Computed values

Formula; Space group; Case; Method; Remark; Result; lab value
Ga2NAs; P-4m2; on the lattice of Ga2NP; DFT (PBEsol); without LO-TO splitting; highest optical phonon frequency at Γ 558 cm⁻¹; -
Ta5Pt; Cmmm; -; r2SCAN meta-GGA; without LO-TO splitting; highest optical phonon frequency at Γ 186 cm⁻¹; -
W3S8O; Cmmm, No. 65; at 8 gigapascals; DFT (PBEsol); -; mean density of states in a window of roughly ±0.4 eV centred on EF 0.525 states/eV per atom; -
Fe3Ni4Ga; P4/mmm, No. 123; -; SevenNet-0 (machine-learned potential); without LO-TO splitting; highest optical phonon frequency at Γ 254 cm⁻¹; -
GaAlN2; P4/mmm, No. 123; +2% equibiaxial strain in (100); r2SCAN meta-GGA; -; "elastic strain energy 13.64 meV per atom; average in-plane stress (σxx + σyy)/2 (tensile > 0) 12.04 GPa"; -
GaP; P42/mnm, No. 136; -; TASK; -; computed smallest direct gap 2.154 eV; GaP (F-43m): smallest direct gap = 2.9 eV (extrapolated to 0 K, photoconductivity)
CaZn5S4Te2; P3m1, No. 156; -; r2SCAN meta-GGA; -; hole effective mass (harmonic mean over directions) 0.614 m_0; -
AcBr2I; Cmcm, No. 63; -; DFT (PBEsol); -; "polycrystalline transverse sound velocity 1.586 km s⁻¹; Debye temperature derived from elastic moduli 164.3 K"; -
AlZn3; Pm-3m; on the lattice of AlPd3; vdW-DF-cx; -; lowest zone-centre optic mode frequency (negative when imaginary) 112.5 cm⁻¹; -
Pd2GaAl2; P-3m1; -; r²SCAN+D3(BJ); -; mean density of states in a window of roughly ±0.2 eV centred on EF 0.215 states/eV per atom; -
In2SSe2; I41md; -; SevenNet-l3i5 (machine-learned potential); -; "single-crystal elastic constant C11 35.73 GPa; single-crystal elastic constant C12 6.29 GPa; single-crystal elastic constant C13 6.92 GPa; single-crystal elastic constant C33 29.53 GPa; single-crystal elastic constant C44 8.61 GPa"; -
Au2In2S3Se; C2, No. 5; -; HSE06 hybrid DFT; -; ⟨dNN⟩ (Au site, 4-fold coordination) 2.726 Å; -